| formula | case | functional | remark | Al 2p3/2 BE (vs. E_vac of the adsorbate-free surface, one-point calibration to experiment) [eV] |
|---|---|---|---|---|
| Al2O3 (amorphous, bare surface) | surface Al atom (bonded to 3 O, and to Cl of the adsorbate; 0.2 Å below the adsorbate-free surface's top heavy atom) beside reacted SiCl4 (split into Cl2Si (on O) and 2 × Cl (on Al)), at a coverage of 0.90/nm² | PBEsol ΔSCF on r²SCAN+rVV10 geometries | its lab check passed, but had no case like this; one small patch, and a learned potential made the glass; its calibration, in a metal, may not carry over; other products may be lower | 80.39 |